DFT results

DFT (PBEsol) gives the (110) surface of ordered PbS0.5Se0.5 in No. 10 (11.0 Å film) an average nearest-neighbour interatomic distance of 2.787 Å, a slab thickness between the outermost nuclei of 9.830 Å and a closest atom–atom distance of 2.653 Å.